Calculated properties

One H2O molecule in phosphosilicate glass with one P to eight Si (modelled as Si32P4O74) was studied in r2SCAN on r2SCAN+rVV10 geometries (remark: not checked against measurements; the glass is a bond-switching model; in some cells a lower path may be missing, or one of the path's saddles is unconfirmed, so the barrier may be too low), where its median permeation barrier over 5 cells (highest point on the lowest-barrier path through the glass, relative to the free gas) equals 0.34 eV and its median of ETS − E_min for diffusion over 5 cells (TS: highest point of the easiest path through the glass, min: lowest-energy site) equals 0.79 eV. The etch step *AlCl + *Cl → AlCl2(g) (the Al is an adatom, and takes Cl from the terrace) on Cl-covered RuAl(110) (6.0 Cl/nm² on the terrace) (1.00 nm² cell) was studied in rev-vdW-DF2//r2SCAN+rVV10 (remark: not checked against measurements; its electronic state is in doubt; r2SCAN+rVV10's magnetism here may be an artefact), where its activation energy Ea equals 0.22 eV and its energy barrier of the back reaction from the adsorbed products equals 0.12 eV. Within DFT (LDA), the MoS2/MoS2/WS2 trilayer (bottom to top) with AbA BaB AbA stacking (sites lettered from the bottom, anions in capitals, strained to a common lattice) (remark: not checked against measurements) is found to have a unit-cell parameter of 3.124 Å, an electrostatic potential jump from the vacuum below to the vacuum above of 40.5 mV and an out-of-plane 2D polarization (positive upward) of 0.359 pC/m. an interstitial H atom close to the interface between SiO2 and Si(001) (model no. 2) (5.3 Å into the amorphous SiO2 from interface 1, bonded to 1 O at charge +1, bonded to 1 Si at charge -1, Fermi level at the VBM of Si, against H2 molecules) was studied in DFT-HSE06 (remark: one site in one model; not checked against measurements), where its E^f (q = +1) equals 0.88 eV and its E^f (q = 0) equals 2.31 eV.